Computed values

Within r2SCAN on HSE06 geometries, the (La_Hf–V_O) defect complex in HZO (HfZrO4) (Pc) (polar orthorhombic phase, Hf and Zr in alternate (001) planes, charge 0, spin 1/2, on the O site with 2 Hf and 1 Zr at a mean 2.11 Å, about C1 symmetry, nucleus: Hf with 6 O at 2.03 to 2.22 Å, 3.6 Å from the atom with the most spin) (remark: the isotropic part lacks core polarization) is found to have an A_iso(¹⁷⁷Hf) of 53.7 MHz and a dipolar ¹⁷⁷Hf hyperfine coupling constant T (A∥ = a_iso + 2T) of 7.99 MHz.

Within DD-PBE0 on HSE06 geometries, the (Ca_Hf–Zr_Hf) defect complex in monoclinic hafnium oxide (P21/c) (charge -1, spin 1/2, about C1 symmetry, nucleus: Hf with 7 O at 2.04 to 2.24 Å, 3.2 Å from the atom with the most spin) (remark: this charge is never the stable one; the isotropic part lacks core polarization) is found to have an A_iso(¹⁷⁷Hf) of -5.60 MHz and a dipolar ¹⁷⁷Hf hyperfine coupling constant T (A∥ = a_iso + 2T) of -0.22 MHz.

The (Al_Si–Ti_Hf) defect complex in hafnium silicate (HfSiO4) (I41/amd) (charge +1, spin 1, about C1 symmetry, nucleus: Hf with 8 O at 2.05 to 2.29 Å, 2.2 Å from the atom with the most spin) was studied in DD-PBE0 on HSE06 geometries (remark: hardly checked against measurements for such a metal; the isotropic part lacks core polarization), where its A_iso(¹⁷⁷Hf) equals -7.11 MHz and its dipolar ¹⁷⁷Hf hyperfine coupling constant T (A∥ = a_iso + 2T) equals -0.41 MHz.